Computed values

We ran MS-B86bl on HfZrAg(110) surface (P4/mmm, #123) (d_slab = 9.0 Å) and found that its work function is 3.6 eV. When a thin film exposing the (110) face of ordered CoGa0.5Al0.5 (about 8 Å thick, with hafnium in place of the outermost aluminum) is calculated with SG4, the work function is 4.3 eV. We ran DFT (LDA) on Heusler TaCo2Al(110) surface (d_slab = 6.2 Å) and found that its work function is 4.5 eV. We ran DFT-PBEsol on Nb2SC MAX phase(11-20) surface (d_slab = 4.9 Å) and found that its work function is 3.9 eV. We ran DFT-PBEsol on the (110) surface of In2SbTe (P4/mmm) (6.1 Å film) and found that its work function is 4.6 eV. We ran r2SCAN+rVV10 on the (100) surface of W2Mo8Cr (C2/m) (15.3 Å film) and found that its work function is 4.3 eV. When the (110) surface of YZrZn2 (P4/mmm) (9.6 Å film) is calculated with DFT-HSE06, the work function is 3.5 eV. We ran DFT-PBEsol on the (001) surface of GdAg2 (I4/mmm) (13.9 Å film) and found that its work function is 4.4 eV. We ran DFT-HSE06 on Fe2IrAl3(110) surface (P4/mmm, #123) (d_slab = 8.2 Å) (remark: doubtful) and found that its work function is 4.7 eV. We ran DFT-HSE06 on BaIn2Ga(010) surface (Amm2, #38) (d_slab = 10.1 Å) and found that its work function is 3.5 eV. When Ca6IrAg5(100) surface (Cmmm, #65) (d_slab = 7.6 Å) is calculated with DFT-r2SCAN, the work function is 2.9 eV. When the (101) surface of RhCo (I41/amd) (13.0 Å film) is calculated with DFT-PBEsol, the work function is 4.7 eV.